Formula  Space group  Functional  Shear modulus [GPa]  Young's modulus [GPa]
Co3Ir5  C2/c  r2SCAN  135  352
Li3CuMg8In4S16  Cm  r2SCAN  20  54
1T-TiSeS  P3m1  r²SCAN+rVV10  27  65
BiScSe  P4/nmm  r²SCAN+rVV10  35  86